DFT results

α-cristobalite SiO<sub>2</sub>(101) surface with 4.9 single silanol groups per nm², O atom (in C3H8AlO2; bonded to H and Al) of the adsorbed product of the step O-AlMe(OiPr)* + H2O → O-Al(OH)(OiPr)* + CH4 (earlier: AlMe2(OiPr) monomer binds at O-H and loses Me as CH4), adsorption density 0.61 nm⁻²
functional: r²SCAN+rVV10
remark: the product may have lower forms
bond length O-H: 0.95 Å
bond length O-Al: 1.70 Å
height above the adsorbate-free surface's top heavy atom: 2.0 Å